the aqueous conversion of [Sn(SO4)(OH)(H2O)2]⁻ (distorted seesaw, singlet, ligand bound by 1 sulfuryl O) to [Sn(SO4)(OH)(H2O)]⁻ (trigonal pyramidal, singlet, ligand bound by 1 sulfuryl O) (balanced by liquid water; ligand, in any protonation state: sulfate) was studied in PBE0-D3(BJ)/SMD//B3LYP-D4 with no outer waters (remark: not checked against measurements), where its ΔG°(25 °C) equals -12.8 kJ mol⁻¹.

the aqueous conversion of [Pb(C2H7NO)(OH)]⁺ (distorted trigonal pyramidal, singlet, ligand bound by 1 alcohol OH and 1 amine N, protonated at coordinated alcohol O) to [Pb(C2H6NO)(H2O)]⁺ (trigonal pyramidal, singlet, ligand bound by 1 alcohol O and 1 amine N) (balanced by liquid water; ligand, in any protonation state: ethanolamine) was studied in LC-ωPBE-D3(BJ)/SMD//B3LYP-D4 with no outer waters (remark: not checked against measurements), where its ΔG°(25 °C) equals -1.4 kJ mol⁻¹.

Within PBE0-D3(BJ)/SMD//B3LYP-D4 with no outer waters, the aqueous conversion of [Cd(C6H5O7)(OH)(H2O)]²⁻ (roughly trigonal bipyramidal, singlet, ligand bound by 1 alcohol OH and 2 carboxyl O, protonated at coordinated alcohol O) to [Cd(C6H5O7)(OH)]²⁻ (tetrahedral, singlet, ligand bound by 1 alcohol OH and 2 carboxyl O, protonated at coordinated alcohol O) (balanced by liquid water; ligand, in any protonation state: citrate) (remark: not checked against measurements) is found to have a ΔG°(25 °C) of -5.4 kJ mol⁻¹.

Within PBE0-D3(BJ)/SMD//B3LYP-D4 with no outer waters, the aqueous conversion of [Cu(C3H5O3)(H2O)2] (distorted T-shaped, singlet, ligand bound by 1 carboxyl O, protonated at alcohol O) to [Cu(C3H5O3)(H2O)] (T-shaped, singlet, ligand bound by 1 alcohol OH and 1 carboxyl O, protonated at coordinated alcohol O) (balanced by liquid water; ligand, in any protonation state: L-lactate) (remark: not checked against measurements) is found to have a ΔG°(25 °C) of 1.1 kJ mol⁻¹.

the aqueous conversion of [Cd(C3H4N2)2(H2O)4]²⁺ (octahedral, singlet, ligand bound by 2 ring N, protonated at ring N ×2) to [Cd(C3H4N2)2(H2O)5]²⁺ (pentagonal bipyramidal, singlet, ligand bound by 2 ring N, protonated at ring N ×2) (balanced by liquid water; ligand, in any protonation state: pyrazole) was studied in LC-ωPBE-D3(BJ)/SMD//B3LYP-D4 with no outer waters (remark: not checked against measurements), where its ΔG°(25 °C) equals 13.0 kJ mol⁻¹.

Within ωB97M-V/SMD//B3LYP-D4 with no outer waters, the aqueous conversion of [Ce(H2P2O7)(H2O)7]⁺ (capped square antiprismatic, doublet, ligand bound by 2 phosphoryl O, protonated at phosphoryl O ×2) to [Ce(H2P2O7)(H2O)7]⁺ (dodecahedral, doublet, ligand bound by 1 phosphoryl O, protonated at phosphoryl O ×2) (ligand, in any protonation state: pyrophosphate) (remark: not checked against measurements) is found to have a ΔG°(25 °C) of 14.7 kJ mol⁻¹.

the aqueous conversion of [Pb(C2H7NO)2(H2O)]²⁺ (roughly square pyramidal, singlet, ligand bound by 2 alcohol OH and 2 amine N, protonated at coordinated alcohol O ×2) to [Pb(C2H7NO)2(H2O)2]²⁺ (square pyramidal, singlet, ligand bound by 1 alcohol OH and 2 amine N, protonated at alcohol O and coordinated alcohol O) (balanced by liquid water; ligand, in any protonation state: ethanolamine) was studied in ωB97M-V/SMD//B3LYP-D4 with no outer waters (remark: not checked against measurements), where its ΔG°(25 °C) equals 22.2 kJ mol⁻¹.

Within ωB97M-V/SMD//B3LYP-D4 with 12 explicit outer waters and a learned potential's vibrations, the aqueous conversion of [WO2(C2H3O2)(OH)(H2O)2] (octahedral, singlet, ligand bound by 1 carboxyl O) to [WO2(C2H4O2)(OH)2(H2O)] (octahedral, singlet, ligand bound by 1 carboxyl O, protonated at carboxyl O) (balanced by liquid water; ligand, in any protonation state: acetate) (remark: not checked against measurements; unsure by about 10 kJ/mol) is found to have a ΔG°(25 °C) of 12.0 kJ mol⁻¹.